Simulation summary

Within r²SCAN, the (100) surface of YNiIn2 (space group Cmcm) (ending in YNiIn2 over YNiIn2) is found to have an E<sub>vac</sub> − E<sub>F</sub> of 4.10 eV. The (101) surface of SrNb<sub>4</sub>O<sub>6</sub> (space group P4/mmm) (outermost layer Sr (out of SrNb), subsurface O (out of NbO<sub>2</sub>) and NbO<sub>2</sub>) was studied in r²SCAN, where its E<sub>vac</sub> − E<sub>F</sub> equals 2.13 eV. Within r2SCAN+rVV10, the (101) surface of La<sub>4</sub>AsSe<sub>3</sub> (space group I4/mmm) (outermost layer LaSe, subsurface LaAs) is found to have an E<sub>vac</sub> − E<sub>F</sub> of 2.39 eV. Within r²SCAN, the (001) surface of Sc<sub>2</sub>RuInC (space group P4/mmm) (outermost layer RuIn, subsurface Sc<sub>2</sub>C) is found to have an E<sub>vac</sub> − E<sub>F</sub> of 4.03 eV.